1. α-quartz silica in P3221, Si self-interstitial, charge +2, C1 symmetry, local vibrational mode: the 3rd highest of 3 found about its light atoms, mostly of atoms other than the defect's Si, in a phonon gap: HSE06 at r²SCAN's lattice (remark: its lab check passed, but had no case like this; further local modes may be missing) harmonic wavenumber 938 cm⁻¹
2. Si(100)-(2×1), with one H on each dimer atom, band of the twist of CH2 bonded to C and Si (mixed with the rock of CH3 bonded to C; the lower in wavenumber of 2 such; one mode per cell) at the reacting site after the step Si-H* + Si(nPr)(OMe)3 → Si-Si(nPr)(OMe)2* + MeOH, 1.2 nm² cell: PBEsol (remark: the product may have lower forms) harmonic wavenumber 954 cm⁻¹